Compound	Space group	System	Functional	Result
Fe3Co2Ni	P4/mmm	+1% uniaxial strain along [001]	LDA	mean transverse strain -0.464 %
Sn2GeSeTe2	P-3m1	-1.6% biaxial strain in the (0001) plane	PET-OMAD-S (machine-learned potential)	volume 27.2 Å³/atom
orthorhombic TaNb2N3	Immm	-	LDA	computed band gap 0.00 eV
hexagonal TaWS4	P-6m2	at the lattice parameters of TaWSe4	LAK	density of states within about 0.2 eV of the Fermi level 0.400 states/eV per atom